DFT results

With DD-PBE0 on HSE06 geometries, we obtain for the C_N–Ca_Al complex in wurtzite AlN (charge -1, spin 1/2, about C3v symmetry, nucleus: Al with 4 N at 1.90 to 1.93 Å, 2.67 Å from the atom with the most spin) (remark: the isotropic part lacks core polarization) an isotropic ²⁷Al HFCC of -12.2 MHz and a ²⁷Al anisotropic hyperfine constant b (A∥ = a + 2b) of 1.05 MHz.